{"formula": "YTlGeBr6", "sg": "P312", "xc": "PBEsol", "θ_D^el [K]": 115.0}
{"formula": "inverse trirutile WV2O6", "case": "(001)-oriented surface, 12.9 Å film", "xc": "HSE06", "remark": "doubtful", "theoretical band-gap energy [eV]": 0.9}
{"formula": "ordered Mg0.75Zn0.25O", "sg": "P-43m", "case": "V_Zn× center, 32-atom cell", "xc": "r2SCAN", "avg. 1NN radial relaxation around the defect (+ outward, − inward) [angstrom]": 0.265, "largest displacement of a host atom [angstrom]": 0.265}
{"formula": "Ti6CoCu5", "sg": "Cmm2", "xc": "LDA", "theoretical band-gap energy [eV]": 0.0}
{"formula": "FePt2", "sg": "P63/mmc", "case": "(10-10)-oriented surface, 14.9 Å film", "xc": "HSEsol", "theoretical band-gap energy [eV]": 0.0}
{"formula": "Hf2TaAlC3", "sg": "R3m", "xc": "optB86b-vdW", "mean density of states in a window of roughly ±0.4 eV centred on E_F [states/eV per atom]": 0.362}
{"formula": "Hf2ZrCN2", "sg": "Immm", "xc": "optPBE-vdW", "mean density of states in a window of roughly ±0.2 eV centred on E_F [states/eV per atom]": 0.275}
{"formula": "Hf2PtAu", "case": "thin (001)-oriented layer, about 13 Å thick (on the ordered crystal's own axes)", "xc": "HSE06", "theoretical band-gap energy [eV]": 0.0}
{"formula": "Zn3V2O8", "sg": "Cmce", "case": "Cu substituting for Zn (site 1 of 2), 1 in 6", "xc": "PBEsol", "cell spin magnetic moment [μ_B]": 1, "highest spin moment of any atom [μ_B]": 0.585}
{"formula": "RuGeSi", "sg": "P4/nmm", "xc": "MS2", "mean density of states in a window of roughly ±0.2 eV centred on E_F [states/eV per atom]": 0.241}
{"formula": "NbRu3Co2Al4", "sg": "P4mm", "case": "(110)-oriented surface, 4.2 Å film", "xc": "PBEsol", "surface energy per unit area [J/m2]": 2.4}
{"formula": "MAX-phase Ti2GaN", "case": "Sb_Ga center, 1 in 8", "xc": "PBEsol", "mean density of states in a window of roughly ±0.4 eV centred on E_F [states/eV per atom]": 0.455}